| Crystal | Case | Method | Remark | Result |
|---|---|---|---|---|
| amorphous Ge44Se56 | - | r2SCAN+rVV10 | a learned potential made the glass | mean Born charge (Ge) 2.27 e; mean Born charge (Se) -1.79 e |
| melt-quenched amorphous SiN$_{1.333}$ | W-for-Si substitution (W$_\text{Si}$), site average | hybrid DFT (HSE06) | this method failed its lab check in oxides; a learned potential made the glass | transition level above valence band (+1/-1) 2.31 eV; transition level below conduction band (+1/-1) 1.90 eV |
| melt-quenched amorphous germanium-antimony-tellurium (10 at.% Ge, 36 at.% Sb and 54 at.% Te) | - | r2SCAN+rVV10 | a learned potential made the glass | harmonic heat capacity (100 K) 0.173 J/(g K); harmonic heat capacity (150 K) 0.191 J/(g K); harmonic heat capacity (200 K) 0.198 J/(g K); harmonic heat capacity (250 K) 0.201 J/(g K); harmonic heat capacity (300 K) 0.203 J/(g K); harmonic heat capacity (400 K) 0.205 J/(g K) |
| melt-quenched amorphous Al$_{10.6}$Hf$_{10.2}$Y$_{8}$Zr$_{7.7}$O$_{63.6}$ | - | r2SCAN+rVV10 | a learned potential made the glass | Cahill-Pohl minimum thermal conductivity at 300 K 1.0 W/(m K); Cahill-Pohl minimum thermal conductivity at high temperature 1.2 W/(m K); longitudinal speed of sound 5.53 km/s; transverse speed of sound 2.95 km/s |